First-principles data

| compound | space group | case | experiment | functional | remark | electron work function [eV] |
|---|---|---|---|---|---|---|
| AlGaTe2 | - | Pb substituting for Ga in a sheet, 12.5% Pb | - | r2SCAN+rVV10 | - | 4.29 |
| Ag₂CdLi(110) slab | Fm-3m | 9.1 Å film | - | PBEsol | - | 4.05 |
| C₃GeSi₃Sn(11-20) slab | R3m | 5.0 Å film | - | PBEsol | - | 4.58 |
| TaNbP4 | Cm | (010) surface, 6.6 Å film | - | PBE | - | 4.51 |
| NbSnS2Se2 | Cm | sheet, 1 layer | - | r2SCAN+rVV10 | doubtful | 5.44 |
| LiZn(110) slab | Pm-3m | 4.3 Å film | - | PBE+D3 | - | 2.98 |
| NiTe₂Zn(10-10) slab | P-3m1 | 3.7 Å film | - | PBE | - | 4.47 |
| CoNiGeSi | Pmm2 | (110) surface, 8.9 Å film | - | r2SCAN | - | 4.82 |
| CaGeSi(11-20) slab | R3m | 5.9 Å film | - | PBE+D3(BJ) | - | 3.57 |
| Al₂Co(001) slab | P2/m | 12.7 Å film | - | RPBE | - | 4.12 |
| fcc nickel(001) slab | - | 6.9 Å film | work function 5.22 eV ((001) face) | LDA | - | 5.08 |
| ordered Zr₀.₅Ti₀.₅Si(100) slab | Pmn2₁ | 9.2 Å film | - | LDA | - | 3.69 |
| AlB2-type lutetium diboride(11-20) slab | - | 9.6 Å film | - | r2SCAN | - | 3.44 |
| beta-ruthenium tetraphosphide(001) slab | P-1 | 4.7 Å film | - | PBE | - | 4.84 |
| CoCu(11-20) slab | P-6m2 | 8.6 Å film | - | PBEsol | - | 4.57 |
| MoTi(010) slab | Cmmm | 21.0 Å film | - | r2SCAN | - | 4.70 |
| ordered PbS₀.₆Se₀.₄(11-20) slab | R-3m | 6.3 Å film | - | PBEsol | - | 4.24 |
| α-molybdenum diboride(11-20) slab | - | 4.5 Å film | - | LDA | - | 5.48 |
| CuNiSi(110) slab | F-43m | 5.7 Å film | - | revPBE | - | 4.23 |
| CN₂Ta₃(010) slab | Imm2 | 13.5 Å film | - | PBE | - | 4.74 |
| VCoSi | Pnma | (010) surface, 7.1 Å film | - | PBE | - | 4.69 |
| AlCZr₂ MAX phase(11-20) slab | P6₃/mmc | 6.6 Å film | - | PBE | - | 2.42 |
| MoNiP₂(11-20) slab | P6₃/mmc | 5.0 Å film | - | r2SCAN | - | 4.89 |
| RuPt4 | Immm | (001) surface, 20.7 Å film | - | PBEsol | - | 5.06 |
| indium (In) | - | film, in (10-11) orientation,, about 12 Å thick, with Sn for the outermost In | - | PBE | - | 4.13 |
| ordered Hf₁.₅Ti₀.₅N(010) slab | Amm2 | 15.0 Å film | - | revPBE | - | 2.95 |
| WMoSi4 | C2/m | (100) surface, 12.2 Å film | - | PBE | - | 4.53 |
| cobalt aluminide (CoAl) | R-3m | (10-11)-oriented surface, 9.3 Å film | - | PBE | - | 4.31 |
| CoLuMnSi₂(100) slab | I-4m2 | 7.7 Å film | - | r2SCAN+rVV10 | doubtful | 4.38 |
| TaW₂(10-10) slab | P-3m1 | 11.8 Å film | - | WC | - | 4.37 |
| GeSi₃TiV(100) slab | C2 | 8.3 Å film | - | PBE | - | 4.28 |
| KFeCl3 | Pnma | (001) surface, 21.3 Å film | - | PBEsol | - | 4.05 |